Calculated properties

| Formula | Symmetry | System | Method | Remark | Binding energy E_b (positive values indicate an attractive interaction) [eV] |
|---|---|---|---|---|---|
| Cu | Fm-3m, No. 225 | C-H interstitial pair, 108-atom host supercell, solutes separated by 5.08 Å, no host atom adjacent to both, 6 copper atoms around C and 6 around H | RPBE on rescaled r2SCAN geometries | not checked against measurements | 0.004 |